First-principles data

Formula; Symmetry; System; Theory; Surface energy per unit area [J m⁻²]
cubic AuIrTi6; Pm-3, cubic; (100) surface plane; r2SCAN; 2.2